Computed values

Al2PAs in Cm
functional: GFN1-xTB (tight binding)
structural energy difference relative to the Cc form: 0.53 meV atom⁻¹

Au2GeS3 in Imm2, No. 44
functional: PET-OMat-S (machine-learned potential)
structural energy difference relative to the Cc form: 44.55 meV atom⁻¹

SiO2 in P6222
functional: WC
remark: doubtful: it includes the strain energy of another functional's geometry
structural energy difference relative to the Cc form: 10.43 meV atom⁻¹

zinc blende SiGe in F-43m, No. 216
functional: PET-OMAD-S (machine-learned potential)
structural energy difference relative to the Cc form: 1.22 meV atom⁻¹